Simulation summary

At the HSE06 hybrid DFT level, Al on Ga's site next to Ca on Ga's site in wurtzite GaN in P63mc (charge +1, spin 1, about C1 symmetry, nucleus: N with 3 Ga at 1.96 to 1.98 Å and 1 Ca at 2.26 Å, 3.84 Å from the atom with the most spin) shows a ¹⁴N A-tensor eigenvalue of smallest magnitude of -4.16 MHz, a ¹⁴N A-tensor eigenvalue of intermediate magnitude of -4.19 MHz, an A(¹⁴N) principal value (largest in magnitude) of 48.6 MHz and a core-polarization contribution to the ¹⁴N isotropic hyperfine coupling constant of -17.9 MHz.

At the HSE06 hybrid DFT level, the Mg–Ti complex (Mg_Al–Ti_Al) in wurtzite AlN (charge +1, spin 1/2, about Cs symmetry, nucleus: N with 3 Al at 1.91 Å and 1 Mg at 2.21 Å, with the most spin) shows a ¹⁴N A-tensor eigenvalue of smallest magnitude of -14.4 MHz, a ¹⁴N A-tensor eigenvalue of intermediate magnitude of -14.4 MHz, an A(¹⁴N) principal value (largest in magnitude) of 78.6 MHz and a core-polarization contribution to the ¹⁴N isotropic hyperfine coupling constant of -30.8 MHz.

According to HSE06 hybrid DFT, Al on Si's site next to Mg on Si's site in β-Si3N4 in P63/m (charge 0, spin 1/2, about C1 symmetry, nucleus: N with 2 Si at 1.73 Å and 1 Mg at 2.05 Å, with the most spin) has a ¹⁴N A-tensor eigenvalue of smallest magnitude of -11.9 MHz, a ¹⁴N A-tensor eigenvalue of intermediate magnitude of -12.1 MHz, an A(¹⁴N) principal value (largest in magnitude) of 89.3 MHz and a core-polarization contribution to the ¹⁴N isotropic hyperfine coupling constant of -33.4 MHz.

At the HSE06 hybrid DFT level, the O–vacancy complex (O_N–Vac_B) in h-BN (at the measured lattice, charge -1, spin 1/2, about C2v symmetry, nucleus: N with 3 B at 1.43 to 1.47 Å, 2.47 Å from the atom with the most spin, mean of 2 alike) shows a ¹⁴N A-tensor eigenvalue of smallest magnitude of 6.09 MHz, a ¹⁴N A-tensor eigenvalue of intermediate magnitude of 6.13 MHz, an A(¹⁴N) principal value (largest in magnitude) of 9.71 MHz and a core-polarization contribution to the ¹⁴N isotropic hyperfine coupling constant of -0.99 MHz.